{"formula": "zinc-blende InAs", "sg": "F4̄3m", "case": "Ge_In defect, charge +1, no free-carrier scattering, 1e20 defects/cm³", "xc": "HSE06 (partly with r2SCAN force constants) + T-matrix and Boltzmann transport", "remark": "the same calculation in r2SCAN missed its lab check on dopants that give free carriers", "mean phonon-defect scattering rate from the mass change alone (0.5 THz) [ns⁻¹]": 0.0075, "mean phonon-defect scattering rate from the mass change alone (1 THz) [ns⁻¹]": 0.18, "mean phonon-defect scattering rate from the mass change alone (1.5 THz) [ns⁻¹]": 2.3, "mean phonon-defect scattering rate from the mass change alone (2 THz) [ns⁻¹]": 11}